First-principles data

* CoZrP2 (P4/nmm): SevenNet-0 (machine-learned potential) formation energy per atom -0.99 eV/atom
* NaCr6Ag2O12 (P-3): PBE+U formation energy per atom -1.85 eV/atom
* CuZn5Te6 (P3m1): PBEsol (remark: doubtful: it includes the strain energy of another functional's geometry) formation energy per atom -0.30 eV/atom
* FeCu3Ag4F12 (P-1): PBE+U formation energy per atom -1.71 eV/atom